Simulation summary

crystal & symmetry & functional & remark & result \\
\hline
Li$_2$O & Pnma & AFQMC on cohesion (against r2SCAN) & - & correction by AFQMC to the cohesive energy 0.07 eV per atom \\
V$_3$C (010) & Cmcm & r²SCAN & - & work function 4.28 eV \\
ScCoSi$_3$ & Cmmm & r²SCAN & - & calculated band gap 0.00 eV \\
PrYO$_3$ & Pnma & DD-r2SCANH & 4f levels left out & calculated band gap 7.32 eV \\